First-principles data

When NbFeGe (space group P-62m) (transition: Néel) is calculated with PBE force theorem, the Curie-Weiss temperature ΘCW from force-theorem exchange parameters is -161 K.
When Co3NiPtCu (space group C2) (transition: Curie) is calculated with PBE force theorem, the Curie-Weiss temperature ΘCW from force-theorem exchange parameters is 1236 K, the force-theorem magnon bandwidth is 452 meV and the spin-wave stiffness constant (magnetic force theorem) is 683 meV Å².
We ran PBE force theorem on schreibersite (triiron phosphide) (transition: Curie) and found that its Curie-Weiss temperature ΘCW from force-theorem exchange parameters is 1302 K, its force-theorem magnon bandwidth is 526 meV and its spin-wave stiffness constant (magnetic force theorem) is 270 meV Å². Experimentally, Fe3P (I-4) has a Curie-Weiss temperature of 781 K.
When Ir3Fe5 (space group Im-3m, cubic) (transition: Curie) is calculated with PBE force theorem, the Curie-Weiss temperature ΘCW from force-theorem exchange parameters is 763 K.
We ran PBE force theorem on MnRb2Cl5 (space group P4/mmm, tetragonal) (transition: Néel) and found that its Curie-Weiss temperature ΘCW from force-theorem exchange parameters is -394 K, its force-theorem magnon bandwidth is 58 meV and its force-theorem magnon velocity is 43.2 km/s.
When Re3Fe (space group P63/mmc) (transition: Curie) is calculated with PBE force theorem, the Curie-Weiss temperature ΘCW from force-theorem exchange parameters is 406 K, the force-theorem magnon bandwidth is 235 meV and the spin-wave stiffness constant (magnetic force theorem) is 276 meV Å².
We ran PBE force theorem on manganese disulfide (space group Fd-3m, cubic) (transition: Curie) and found that its Curie-Weiss temperature ΘCW from force-theorem exchange parameters is -4.0 K. Experimentally, MnS2 (Pa-3) has a Curie-Weiss temperature of -592 K.
We ran PBE force theorem on Mn2NiBe3 (space group P63/mmc) (transition: Néel) and found that its Curie-Weiss temperature ΘCW from force-theorem exchange parameters is -554 K, its force-theorem magnon bandwidth is 211 meV and its force-theorem magnon velocity is 50.3 km/s.
When Fe6HfSc2 (space group Imma, orthorhombic) (transition: Curie) is calculated with PBE force theorem, the Curie-Weiss temperature ΘCW from force-theorem exchange parameters is 1272 K, the force-theorem magnon bandwidth is 548 meV and the spin-wave stiffness constant (magnetic force theorem) is 624 meV Å².
When CsCr3S3 (space group P63/m) (transition: Néel) is calculated with PBE force theorem, the Curie-Weiss temperature ΘCW from force-theorem exchange parameters is -1372 K, the force-theorem magnon bandwidth is 186 meV and the force-theorem magnon velocity is 60.2 km/s.
When inverse spinel FeMn2O4 (space group Imma, orthorhombic) (transition: Curie) is calculated with PBE force theorem, the Curie-Weiss temperature ΘCW from force-theorem exchange parameters is -1402 K.
When Mn2NiYO6 (space group Immm, orthorhombic) (transition: Curie) is calculated with PBE force theorem, the Curie-Weiss temperature ΘCW from force-theorem exchange parameters is -91 K.
When ReVSr2O6 (space group Fm-3m, cubic) (transition: Néel) is calculated with PBE force theorem, the Curie-Weiss temperature ΘCW from force-theorem exchange parameters is 173 K.
We ran PBE force theorem on PdMnAs (space group P4/nmm, tetragonal) (transition: Curie) and found that its Curie-Weiss temperature ΘCW from force-theorem exchange parameters is 424 K, its force-theorem magnon bandwidth is 79 meV and its spin-wave stiffness constant (magnetic force theorem) is 286 meV Å².
When FeNa2F4 (space group Cmmm, orthorhombic) (transition: Curie) is calculated with PBE force theorem, the Curie-Weiss temperature ΘCW from force-theorem exchange parameters is 14 K.